Computed values

| Formula | System | Functional | Remark | Initial-state Zn 1s binding-energy shift (relative to its element's mean in the defect-free film) [eV] | Initial-state Zn 1s binding-energy shift (relative to the same atom without the defect) [eV] |
|---|---|---|---|---|---|
| low-density a-InGaZnO4 model with ρ = 5.24 g·cm⁻³ | Zn atom (bonded to 4 O; 3.97 Å from the defect) at an O vacancy (charge 0; the missing O was bonded to 2 Ga and 1 Zn; nearest metals Ga at 1.5 Å, Ga at 1.6 Å, Zn at 1.9 Å, Zn at 3.1 Å and Ga at 3.7 Å) | r2SCAN | not checked against measurements; a learned potential made the glass; with the core hole its sign may differ | -0.05 | 0.29 |